DFT results

* Si-site As at the commensurate B20 CoSi(001)/TiN(111) heterointerface, N-terminated on the TiN side, substitutional on Si (1.0 Å from the interface plane, one solute per 1.15 nm²), 6:15 commensurate cells, misorientation 0°, TiN strains 1.5% and -2.4%: r2SCAN (remark: not checked against measurements; an idealized interface, with no sites tried inside the TiN; r2SCAN probably overstates its magnetism; may not be fully relaxed; the host has moments that may be an artifact; the interface was relaxed in a higher electronic state) segregation energy from a substitutional site in bulk CoSi (negative if bound) -0.58 eV
* interfacial Cl replacing Si in the CSL-matched interface of Ru(0001) with B20 CoSi(001), one impurity atom per 0.96 nm², near-coincidence match of 5:15 surface cells, in-plane rotation 11.6°, misfit accommodated by straining the ruthenium 2.5% and -1.4%: PBEsol (remark: not checked against measurements; an idealized interface, with no sites tried inside the Ru; the interface was relaxed in a higher electronic state) segregation energy from a substitutional site in bulk CoSi (negative if bound) (most stable site) -1.30 eV
* P-for-Co substitution at the B20 CoSi(001)‖TaN(0001) (WC type, Ta-terminated) coincidence interface, Γ = 1/1.54 atoms/nm², 8:21 interface supercell, twisted by 0°, TaN lattice strained -0.5% and -1.5%: RPBE (remark: not checked against measurements; an idealized interface, with no sites tried inside the TaN; a lower, rearranged form isn't counted; the interface was relaxed in a higher electronic state; the solute relaxes over 1 Å off that site) segregation energy from a substitutional site in bulk CoSi (negative if bound) (most stable site) -2.54 eV